| Formula | Symmetry | System | Theory | Remark | Axial ¹⁰⁵Pd hyperfine coupling b (A∥ = a + 2b) [MHz] |
|---|---|---|---|---|---|
| cubic diamond (carbon) | - | point defect Pd_C, charge -2, spin 1, about C3v symmetry, nucleus: Pd with 12 C at 1.88 to 2.56 Å, part of the defect and with the most spin | r2SCAN on HSE06 geometries | transition-metal guests' couplings missed their lab check; the orbital term is left out, and may be large | 19.2 |
| monoclinic hafnium dioxide | No. 14 | point defect Pd_Hf, charge -1, spin 1/2, about C1 symmetry, nucleus: Pd with 6 O at 1.97 to 2.24 Å, part of the defect and with the most spin | HSE | transition-metal guests' couplings missed their lab check; the orbital term is left out, and may be large | -38.3 |